clean TiN(100) surface, reaction [C3H7O]* + Ru(tmm)(CO)3 → [C3H7O]Ru(tmm)(CO)2* + CO (Ru(tmm)(CO)3 = tricarbonyl(trimethylenemethane)ruthenium) at a full inhibitor layer of isopropanol (bound by iPrOH → C3H7O* + ½ H2; 5.0 per nm²), less one molecule per cell,, lateral cell area 1.78 nm², under 10 Pa of gas; transition-state theory on r2SCAN+rVV10 (remark: not checked against measurements; from a constrained structure, not a true saddle; its electronic state is in doubt; other bonds change too; with estimated vibrations); base-10 logarithm of the Arrhenius A factor for reaction from the adsorbed precursor state in s⁻¹ at 250 °C 11.3; log10 of the rate constant from the adsorbed state in s⁻¹ at 250 °C -22.1
bare Ru(0001), reaction CoCp2 → Co(C5H5)* + C5H5* (CoCp2 = bis(cyclopentadienyl)cobalt) at a full inhibitor layer of butanethiol (bound by BuSH → C4H9S* + ½ H2; 5.7 per nm²), 1.57 nm² cell, gas at 10 Pa; transition-state theory on optB88-vdW//r2SCAN+rVV10 (remark: not checked against measurements; from a constrained structure, not a true saddle; the inhibitors move aside, over an unknown barrier; with estimated vibrations); log10 of the rate constant from the adsorbed state in s⁻¹ at 250 °C -36.2
bare Cu(111), reaction Ru(tmm)(CO)3 → Ru(tmm)(CO)2* + CO* (Ru(tmm)(CO)3 = tricarbonyl(trimethylenemethane)ruthenium) at a full inhibitor layer of benzenethiol (bound by PhSH → C6H5S* + ½ H2; 5.4 per nm²), 1.48 nm² cell, gas at 10 Pa; transition-state theory on rev-vdW-DF2//r2SCAN+rVV10 (remark: not checked against measurements; a surface atom is drawn up, over an unknown barrier; from a constrained structure, not a true saddle; with estimated vibrations); log10 of the rate constant from the adsorbed state in s⁻¹ at 250 °C -15.1; log10 of the reactive sticking coefficient at 250 °C -30.2
OH-terminated amorphous HfO2 (6.7 OH nm⁻²), reaction Hf(NEtMe)4 → HfC12H32N4(H)* (in which the surface's O-H bond parts, with what it took from the surface in brackets; Hf(NEtMe)4 = tetrakis(ethylmethylamido)hafnium) at a full inhibitor layer of bis(dimethylamino)dimethylsilane (bound by SiMe2(NMe2)2 + H* → SiC4H12N* + C2H7N; 1.7 per nm²), lateral cell area 1.19 nm², under 10 Pa of gas; transition-state theory on r2SCAN+rVV10 (remark: not checked against measurements; a product has no bond to the surface, and might desorb; one patch of a glass that a learned potential made; the product can fall back, so it assumes a further step that takes 1 s; with estimated vibrations); log₁₀ of the net reaction rate per surface site (s⁻¹) at 150 °C, side reactions ignored -11.5; log₁₀ of the net reaction rate per surface site (s⁻¹) at 250 °C, side reactions ignored -12.8; log₁₀ of the net reaction rate per surface site (s⁻¹) at 350 °C, side reactions ignored -13.7
dried amorphous SiO2 with 1.4 × 10¹⁴ free OH/cm² and strained, exposed surface Si, tetrakis(dimethylamido)hafnium adsorbed on a full inhibitor layer of aniline (bound by aniline → C6H6N* + H*; 1.4 per nm²), surface cell area 1.45 nm²; transition-state theory on r2SCAN+rVV10 (remark: not checked against measurements; one patch of a glass that a learned potential made; the slab has a lower form; with estimated vibrations); Arrhenius activation energy Ea,des for desorption of the intact molecule, T = 250 °C 1.77 eV; log10(k_des/s⁻¹) for molecular desorption at 150 °C 1.2; log10(k_des/s⁻¹) for molecular desorption at 250 °C 5.2; log10(k_des/s⁻¹) for molecular desorption at 350 °C 7.9
bare W(110), reaction Mo(NtBu)2(NMe2)2 → Mo(NtBu)2(NMe2)* + NMe2* (Mo(NtBu)2(NMe2)2 = bis(tert-butylimido)bis(dimethylamido)molybdenum) at a full inhibitor layer of aniline (bound by aniline → C6H6N* + ½ H2; 2.7 per nm²), 1.48 nm² cell; rev-vdW-DF2//r2SCAN+rVV10 (remark: not checked against measurements); transition-state energy relative to the separated reactants 1.66 eV; activation energy Ea referenced to the adsorbed state 2.57 eV; ΔE‡ shift of the TS level by the inhibitor (inhibited − uninhibited, best site on each) 6.41 eV; reaction energy from the separated reactants to the adsorbed products -0.04 eV